Calculations on LiNbO$_{2}$ (space group P6$_{3}$/mmc, no. 194) with a fit to the RPA's screening (on r2SCAN's bands) yield a screening wave vector of 1.43 Å⁻¹.
Calculations on AgAs$_{2}$LaZn (space group P2/m, no. 10) with a fit to the RPA's screening (on r2SCAN's bands) yield a screening wave vector of 1.27 Å⁻¹.
With a fit to the RPA's screening (on r2SCAN's bands), we obtain for AgAl$_{3}$As$_{2}$Te$_{2}$ (space group P$\bar{4}$m2, no. 115) a screening wave vector of 1.17 Å⁻¹.
Calculations on Ruddlesden-Popper Ba$_{2}$O$_{4}$Sn with a fit to the RPA's screening (on r2SCAN's bands) yield a screening wave vector of 1.39 Å⁻¹.
With a fit to the RPA's screening (on r2SCAN's bands), we obtain for HgRb$_{4}$S$_{3}$ (space group Cc, no. 9) a screening wave vector of 1.13 Å⁻¹.
Calculations on Li$_{2}$Se$_{4}$SnSr (space group I$\bar{4}$2m, no. 121) with a fit to the RPA's screening (on r2SCAN's bands) yield a screening wave vector of 1.16 Å⁻¹.
With a fit to the RPA's screening (on r2SCAN's bands), we obtain for PSbSnZn (space group Cc, no. 9) a screening wave vector of 1.17 Å⁻¹.
With a fit to the RPA's screening (on r2SCAN's bands), we obtain for diopside (CaMgO$_{6}$Si$_{2}$) a screening wave vector of 1.45 Å⁻¹.
With a fit to the RPA's screening (on r2SCAN's bands), we obtain for La$_{2}$O$_{9}$Si$_{3}$ (space group P6$_{3}$/m, no. 176) a screening wave vector of 1.38 Å⁻¹.
Calculations on wurtzite BP with a fit to the RPA's screening (on r2SCAN's bands) yield a screening wave vector of 1.41 Å⁻¹.
Calculations on MoO$_{5}$Zr (space group C2/c, no. 15) with a fit to the RPA's screening (on r2SCAN's bands) yield a screening wave vector of 1.26 Å⁻¹.
Calculations on zincblende MgSe with a fit to the RPA's screening (on r2SCAN's bands) yield a screening wave vector of 1.13 Å⁻¹.
Calculations on RbErS2 (space group R-3m) with a fit to the RPA's screening (on r2SCAN's bands) yield a screening wave vector of 1.25 Å⁻¹.
Calculations on CaAl2O4 (space group P21/m) with a fit to the RPA's screening (on r2SCAN's bands) yield a screening wave vector of 1.48 Å⁻¹.
With a fit to the RPA's screening (on r2SCAN's bands), we obtain for RbCdGeAs2 (space group P-1) a screening wave vector of 1.16 Å⁻¹.
Calculations on LiNbO3-type LiO$_{3}$Ta with a fit to the RPA's screening (on r2SCAN's bands) yield a screening wave vector of 1.40 Å⁻¹.